| Compound | Space group | System | Theory | Remark | Result | experiment |
|---|---|---|---|---|---|---|
| rock-salt InN | Fm-3m | - | PBE | - | isotropic aggregate V_P 5.868 km/s; S-wave velocity of the polycrystalline material 3.390 km/s; Debye temperature (elastic) 473.3 K | InN (wurtzite, P63mc): Debye temperature 660 K (calorimetric, calorimetry) |
| TiVGe2 | Pmmm, orthorhombic | at 6 GPa | PBE | - | D(E) averaged from about 0.2 eV below to about 0.2 eV above E_F 0.721 states/eV per atom | - |
| MgCdZn2O4 | P3m1, trigonal | +1.5% uniaxial strain along [11-20] | SevenNet-0+D3(BJ) (machine-learned potential) | - | strain energy per atom 0.806 meV per atom; uniaxial tensile stress (negative in compression) 1.305 GPa | - |
| ZnGaAlO4 | Imma | +2.4% biaxial strain in the (001) plane | PBEsol | doubtful | directionally averaged hole effective mass (harmonic mean) 1.709 m₀ | - |
| CdInAlO4 | R3m, rhombohedral | +6.75% shear strain between [11-20] and [0001] | mBJ | - | calculated band gap E_g 2.50 eV | - |
| KBiRu2O6 | Imm2 | - | rSCAN | doubtful: it includes the strain energy of another functional's geometry | formation energy -1.28 eV per atom | - |
| MnP-type NiSi | - | -0.5% biaxial strain in the (100) plane | LDA | - | D(E) averaged from about 0.2 eV below to about 0.2 eV above E_F 0.252 states/eV per atom; strain energy per atom 0.588 meV per atom; mean in-plane normal stress in the tension-positive convention -1.747 GPa | - |
| Bi2In4SeTe8 | Cm, monoclinic | - | PET-OMat-S+D3(BJ) (machine-learned potential) | - | lowest zone-center optical phonon frequency (negative if imaginary) 18.65 cm⁻¹ | - |